First-principles data

Task: estimate the r2SCAN meta-GGA result for Zn2ScNO2 (Cmc21) (remark: without LO-TO splitting).
Answer: highest optical phonon frequency at Γ 610 cm-1